Calculated properties

With RPBE ΔSCF on r2SCAN+rVV10 geometries, we obtain for a surface Cu atom (bonded to 9 Cu, and to Cl of the adsorbate; level with the adsorbate-free surface's top heavy atom) beside intact adsorbed BCl2 on bare Cu(111) (coverage 1.14 per nm²) (remark: its lab check passed, but had no case like this) a core-level Cu 2p3/2 binding energy (from the Fermi level, calibrated to one measured line) of 932.54 eV and a core-level Cu 2p3/2 binding-energy shift (relative to the substrate's own line) of -0.27 eV.